Simulation summary

Q: What does r2SCAN+rVV10 give for an inhibitor layer of acetic acid (bound by AcOH + OH* → C2H3O2* + H2O) on amorphous WO3 surface bearing 4.1 OH groups per square nanometer, a model of the native oxide on W metal (inhibitor coverage 0.7 nm⁻² (molecules), 1.46 nm² cell) (remark: one patch of a glass that a learned potential made)?
A: The average oxygen–tungsten distance for the bonds that attach the adsorbate to the surface is 1.96 Å, the mean Bader charge of the largest adsorbed fragment of a molecule is -0.59 e and the inhibitor-induced change in the dipole moment of the cell, relative to the uninhibited surface, positive if its positive end points away from the surface is 0.23 e Å.

Q: What does transition-state theory on r2SCAN+rVV10 with RPBE's prefactor give for the Mo monomer on Co(0001) with a quarter of the first-layer atoms replaced by Pb (remark: not checked against measurements; the adatom is metastable, as it's lower once it enters or rearranges the surface; the added element's arrangement is assumed; the prefactor is assumed, and may be tenfold off)?
A: The surface exchange rate per path for the adatom at 25 °C is 2.7e-08 s⁻¹, the surface exchange rate per path for the adatom at 100 °C is 0.00028 s⁻¹, the surface exchange rate per path for the adatom at 250 °C is 11 s⁻¹ and the surface exchange rate per path for the adatom at 400 °C is 3700 s⁻¹.

Q: What does transition-state theory on rev-vdW-DF2//r2SCAN+rVV10 give for butylamine adsorbed on amorphous HfO2 with 6.7 OH per nm² (1.19 nm² cell) (remark: not checked against measurements; one patch of a glass that a learned potential made)?
A: The Arrhenius parameter E_a of molecular desorption at 250 °C is 1.18 eV, the log10 of the rate coefficient for molecular desorption in s⁻¹ at 150 °C is 4.2, the log10 of the rate coefficient for molecular desorption in s⁻¹ at 250 °C is 6.9, the log10 of the rate coefficient for molecular desorption in s⁻¹ at 350 °C is 8.7 and the log10 of the rate coefficient for molecular desorption in s⁻¹ at 450 °C is 10.0.

Q: What does optB88-vdW//rev-vdW-DF2 give for splitting of CCH2CH2CCCHCHC* into co-products CCH2CH2C* and CCHCHC* on the (0001) face of ruthenium (remark: the same calculation in rev-vdW-DF2 missed its lab check)?
A: The energy barrier for the surface reaction from the adsorbed initial state is 0.75 eV.